DFT results

[rev-vdW-DF2] γ-TiAl(110), Al termination, with N in a subsurface interstitial site, indices of the four-atom cell, 1.5 N atoms/nm², most stable site 2.15 to 5 Å deep: smallest of the three nitrogen vibration frequencies in the rigid-lattice approximation = 393 cm^-1, N local vibrational mode (LVM) frequency, middle of three, host frozen = 563 cm^-1, largest of the three nitrogen vibration frequencies in the rigid-lattice approximation = 587 cm^-1
[rev-vdW-DF2] the transition state for diffusion of N into the Si/Ti-terminated C54-TiSi2(131) surface, axes a < b < c, the most weakly bound atom of an adsorbed layer of 5.4 N atoms/nm² (4 per cell), with the others left on the surface, between its most stable site up to 2.15 Å deep and that 2.15 to 4.3 Å deep: ν⊥(N) (lower of two modes perpendicular to the path, fixed host) = 334 cm^-1, N vib. freq. (fixed host, higher of 2 modes ⊥ to path) = 823 cm^-1